Formula & System & Functional & Remark & Result \\
\hline
bare (110)-oriented Mo & band of the skeletal bend at CH bonded to two C and two Mo (mixed with the skeletal bend at CH bonded to two C and Mo; the lower in wavenumber of 2 such; one mode per cell) at the reacting site after the step C5H5* → C5H4* + H* (earlier: Cp is adsorbed alone), 1.1 nm² surface cell & r2SCAN+rVV10 & such values missed their lab check in r2SCAN+rVV10; the product may have lower forms & ν̃_harm 583 1/cm; harmonic vibrational frequency upon H-to-D isotopic substitution 526 1/cm \\
amorphous indium gallium zinc oxide with an atomic ratio of In:Ga:Zn = 1:4:1 & O atom (bonded to 1 In and 2 Ga; 2.68 Å from the defect) at interstitial H (charge -1; as a hydroxyl; nearest metals Ga at 2.4 Å, Ga at 2.5 Å, In at 2.5 Å, Ga at 3.3 Å and Ga at 3.5 Å) & LAK on r2SCAN geometries & such values missed their lab check; a learned potential made the glass; the structure isn't a minimum in HSE06; metals trap two of the electrons, and in HSE06 such forms are almost never as stable as charge +1; includes a lasting rearrangement of the glass & C_Q(¹⁷O) 4.93 MHz \\
SiH$_3$Cl* → SiH$_2$Cl* + H* on NiSi(111) (Ni/Si-terminated) with 1.9 nm⁻² of preadsorbed N,N'-dimethylacetamidinate & 1.54 nm² cell, Me-amd: N,N'-dimethylacetamidinate & harmonic transition-state theory on RPBE//rev-vdW-DF2 & an adsorbed state may be short-lived; the layer rearranges into a higher form than its reference, and a lower one may exist; the search may have missed a lower arrangement of the layer; the barrier may be too low, as DFT didn't follow the whole path; getting through the layer probably has a higher barrier & log10(k$_f$/s⁻¹) at 200 °C 10.7; log10(k$_f$/s⁻¹) at 300 °C 10.8; log10(k$_f$/s⁻¹) at 400 °C 10.9 \\
amorphous Al2O3 on amorphous SiO2 & O atom (bonded to 2 Si at 1.62 Å with an angle of 125°; 2.6 Å from the defect's centre; 1.3 Å into the amorphous SiO2 from the interface) at interstitial H (charge -1; 3.8 Å into the amorphous SiO2 from the interface) in a stack & HSE06 ΔSCF & atoms' shifts narrowly missed their lab check; one small model of the interface; atoms move off their sites & O 1s chemical shift relative to the same atom in the absence of the defect -1.05 eV \\
Sc adatom on a free-standing 1T-PtS$_2$ monolayer containing a single top-layer S vacancy & - & HSE06+rVV10 on r2SCAN+rVV10 geometries & not checked against measurements; at its deepest site the atom has taken the place of one Pt, which it pushed off; a lower state that displaces an atom of the sheet isn't counted & through-sheet diffusion barrier from the deepest site 1.92 eV \\
SiO$_2$ on the Si$_3$N$_4$ substrate & N atom (bonded to 3 Si at 1.75 to 1.76 Å; 4.8 Å from the defect's centre; 5.0 Å into the amorphous Si3N4 from the other interface) at an N vacancy (charge -3; 6.2 Å into the amorphous Si3N4 from the interface) in a stack & HSE06 ΔSCF & atoms' shifts narrowly missed their lab check; one small model of the interface; not converged with the cell's size & N 1s chemical shift relative to the same atom in the absence of the defect -1.38 eV \\
F/Si(110) at a coverage of one F on every top-layer Si atom & etch step (*Si)(*SiF)SiF2 + F2(g) → (*Si)SiF3 + *SiF2 (F2 breaking the Si-Si chain bond; once the site has reacted with 1 F2), cell area 1.25 nm² & r2SCAN+rVV10 & a ligand bridges two atoms, which the equation doesn't show; the molecule's second half may instead land elsewhere or escape & Δμ$_⊥$ per cell (initial surface → adsorbed products, outward positive) -0.08 e Å \\
reaction Ir(EtCp)(CO)2* → Ir(CO)2* + (EtCp)* on Ir(111) precovered with 1.9 (EtCp) per nm² & supercell area of 1.61 nm² & harmonic transition-state theory on rev-vdW-DF2 & this method missed its lab check on clean surfaces' barriers; an adsorbate's ring lies on the surface, and has nearly left its metal; the barrier may be too high, as the path starts above the reactants' lowest state; may be too fast, as any rise to the separated fragments isn't counted & log10(k$_f$/s⁻¹) at 200 °C 5.9; log10(k$_f$/s⁻¹) at 300 °C 7.3; log10(k$_f$/s⁻¹) at 400 °C 8.2 \\